HSE06 gives silicon on the nitrogen site next to silicon on the nitrogen site in β-silicon nitride (P63/m) (charge +1, spin 1/2, on the N site with 3 Si at a mean 1.73 Å and the N site with 3 Si at a mean 1.73 Å, about C3 symmetry, nucleus: N with 3 Si at 1.78 Å, 5.29 Å from the atom with the most spin) (remark: this charge is never the stable one) an isotropic part of the nitrogen-14 hyperfine tensor of 8.19 MHz, an axial part b of the ¹⁴N hyperfine interaction (A∥ = a_iso + 2b) of 3.42 MHz, an e²Qq/h (¹⁴N) of -1.40 MHz, a quadrupole asymmetry parameter of 0.00, a ∫(ρ↑ − ρ↓) dV over the atom's Voronoi cell of 0.064 electrons and a N_s↑ − N_s↓ in the atom's PAW sphere of 0.004 electrons.

HSE06 gives nitrogen on the boron site next to a vacancy on the boron sublattice in h-boron nitride (P63/mmc) (at the measured lattice, charge +1, spin 1, about C2v symmetry, nucleus: N with 1 N at 1.39 Å and 2 B at 1.47 to 1.48 Å, 1.39 Å from the atom with the most spin, mean of 2 alike) an isotropic part of the nitrogen-14 hyperfine tensor of -0.41 MHz, an axial part b of the ¹⁴N hyperfine interaction (A∥ = a_iso + 2b) of 2.66 MHz, an e²Qq/h (¹⁴N) of 3.81 MHz, a quadrupole asymmetry parameter of 0.26, a ∫(ρ↑ − ρ↓) dV over the atom's Voronoi cell of 0.093 electrons and an atomic p spin population ρ_p (PAW sphere) of 0.050 electrons.

HSE06 predicts that lithium replacing aluminum next to magnesium replacing aluminum in wurtzite aluminum nitride (P63mc) (charge -1, spin 1, about Cs symmetry, nucleus: N with 2 Al at 1.85 Å, 1 Mg at 2.02 Å and 1 Li at 2.15 Å, with the most spin) has an isotropic part of the nitrogen-14 hyperfine tensor of 9.44 MHz, an axial part b of the ¹⁴N hyperfine interaction (A∥ = a_iso + 2b) of 17.3 MHz, an e²Qq/h (¹⁴N) of 5.95 MHz, a quadrupole asymmetry parameter of 0.14, a ∫(ρ↑ − ρ↓) dV over the atom's Voronoi cell of 0.765 electrons and a N_s↑ − N_s↓ in the atom's PAW sphere of 0.017 electrons.

HSE06 gives nitrogen on the oxygen site next to nitrogen on the oxygen site in sinoite (disilicon dinitride oxide) (charge +1, spin 1/2, about Cs symmetry, nucleus: N with 1 N at 1.37 Å and 2 Si at 1.84 Å, part of the defect and with the most spin) an isotropic part of the nitrogen-14 hyperfine tensor of 22.7 MHz, an axial part b of the ¹⁴N hyperfine interaction (A∥ = a_iso + 2b) of 26.8 MHz, an e²Qq/h (¹⁴N) of 3.62 MHz, a quadrupole asymmetry parameter of 0.41, a ∫(ρ↑ − ρ↓) dV over the atom's Voronoi cell of 0.500 electrons and a N_s↑ − N_s↓ in the atom's PAW sphere of 0.014 electrons.

PBEsol on HSE06 geometries predicts that Mn on Ga's site next to Sc on Ga's site in wurtzite GaN (P63mc) (charge +2, spin 1, about Cs symmetry, nucleus: N with 1 Mn at 1.80 Å and 3 Ga at 2.04 Å, 1.8 Å from the atom with the most spin, mean of 2 alike) has an isotropic part of the nitrogen-14 hyperfine tensor of -1.40 MHz, an axial part b of the ¹⁴N hyperfine interaction (A∥ = a_iso + 2b) of -1.24 MHz, an e²Qq/h (¹⁴N) of 0.63 MHz and a ∫(ρ↑ − ρ↓) dV over the atom's Voronoi cell of 0.013 electrons.

HSE06 predicts that carbon on the silicon site next to nitrogen replacing carbon in 3C-silicon carbide (F-43m) (3C polytype, charge 0, spin 1/2, about C3v symmetry, nucleus: N with 3 Si at 1.77 Å, part of the defect, 2.72 Å from the atom with the most spin) has an isotropic part of the nitrogen-14 hyperfine tensor of 15.5 MHz, an axial part b of the ¹⁴N hyperfine interaction (A∥ = a_iso + 2b) of 0.55 MHz, an e²Qq/h (¹⁴N) of -2.50 MHz, a quadrupole asymmetry parameter of 0.00, a ∫(ρ↑ − ρ↓) dV over the atom's Voronoi cell of 0.015 electrons and a N_s↑ − N_s↓ in the atom's PAW sphere of 0.005 electrons.

DD-PBE0 on HSE06 geometries predicts that lithium replacing magnesium next to nitrogen replacing oxygen in rock-salt magnesium oxide (charge -1, spin 1/2, about C4v symmetry, nucleus: N with 5 Mg at 2.10 to 2.14 Å and 1 Li at 2.23 Å, part of the defect and with the most spin) has an isotropic part of the nitrogen-14 hyperfine tensor of 14.9 MHz, an axial part b of the ¹⁴N hyperfine interaction (A∥ = a_iso + 2b) of 36.6 MHz, an e²Qq/h (¹⁴N) of 7.07 MHz and a ∫(ρ↑ − ρ↓) dV over the atom's Voronoi cell of 0.815 electrons.